First-principles data

- auricupride (AuCu3): GGA-PBEsol (remark: doubtful) mean Fermi velocity 8.274 10⁵ m/s